Relaxed structures from a DFT study of the aqueous cleavage of the Ge-Ge bond of Ge(GeH3)3-GeH3 (a cluster model of germanium) by acid hydrolysis with H3O⁺; 3 further explicit waters

They can include metastable forms and fragments. Learned potentials proposed many of the starting structures.

The reactants' complex (5 Ge, 21 H and 4 O atoms, charge +1, singlet), relaxed in B3LYP-D4 in a continuum of water:
30
pbc="F F F"
Ge -1.901 1.697 -0.183
Ge -1.228 -0.094 1.331
Ge -0.066 0.838 3.263
Ge -3.251 -1.223 2.103
Ge 0.213 -1.761 0.281
O 2.025 0.661 -2.416
O -0.342 0.015 -3.196
O 3.282 -1.586 -2.296
O 2.029 1.714 -0.069
H -0.709 2.554 -0.659
H -2.604 1.126 -1.434
H -2.897 2.635 0.535
H 0.192 -0.256 4.322
H 1.299 1.434 2.854
H -0.899 1.958 3.923
H -2.899 -2.357 3.091
H -4.198 -0.237 2.821
H -4.023 -1.846 0.918
H 1.673 -1.27 0.196
H 0.199 -3.061 1.116
H -0.261 -2.119 -1.145
H 2.002 1.071 -1.477
H 1.068 0.434 -2.702
H 2.546 -0.218 -2.363
H -0.655 -0.712 -2.631
H -0.997 0.722 -3.074
H 3.029 -2.017 -1.461
H 4.248 -1.494 -2.249
H 1.299 2.351 -0.002
H 1.826 1.043 0.605

The products' complex (5 Ge, 21 H and 4 O atoms, charge +1, singlet), relaxed in B3LYP-D4 in a continuum of water:
30
pbc="F F F"
Ge -1.889 -2.772 -2.419
Ge -0.238 -1.548 -1.096
Ge 0.506 -2.717 0.925
Ge 1.509 -0.45 -2.411
Ge 2.28 1.42 1.319
O -0.622 2.357 -0.85
O -1.006 2.915 1.844
O -1.323 -0.078 -0.457
O -1.796 0.268 2.04
H -3.055 -3.217 -1.516
H -2.43 -1.871 -3.546
H -1.215 -4.013 -3.033
H 1.966 -2.356 1.248
H -0.396 -2.349 2.116
H 0.403 -4.232 0.66
H 1.953 -1.432 -3.513
H 2.715 -0.098 -1.524
H 0.945 0.828 -3.058
H 1.169 0.386 1.104
H 3.631 0.704 1.494
H 1.971 2.248 2.582
H -1.652 3.6 2.079
H -0.697 2.675 0.081
H 0.322 2.423 -1.067
H -0.205 3.137 2.346
H -1.001 0.867 -0.694
H 2.352 2.363 0.105
H -1.515 1.212 2.103
H -1.167 -0.228 2.587
H -1.512 -0.042 0.551

An intermediate (5 Ge, 21 H and 4 O atoms, charge +1, singlet), relaxed in B3LYP-D4 in a continuum of water:
30
pbc="F F F"
Ge -0.506 2.815 -1.63
Ge -1.511 0.594 -1.408
Ge -2.965 0.116 0.505
Ge -2.07 -0.584 -3.482
Ge 1.327 -0.871 -1.217
O 3.186 0.506 2.353
O 2.568 -2.167 2.149
O -0.105 -1.52 2.1
O 0.532 1.15 2.081
H 0.643 2.746 -2.649
H 0.011 3.287 -0.261
H -1.62 3.749 -2.134
H -2.521 0.928 1.729
H -2.916 -1.393 0.792
H -4.38 0.531 0.064
H -2.209 -2.087 -3.192
H -3.413 -0.004 -3.957
H -0.976 -0.333 -4.532
H 1.435 -0.583 -2.712
H 1.168 -2.34 -0.838
H 2.206 -0.017 -0.312
H 2.884 -1.238 2.278
H 2.254 0.832 2.268
H 3.481 0.804 3.227
H 0.824 -1.858 2.086
H 2.827 -2.639 2.955
H 0.207 0.217 2.021
H -0.519 -1.863 1.294
H 0.333 1.543 1.218
H -0.175 -0.32 -0.796
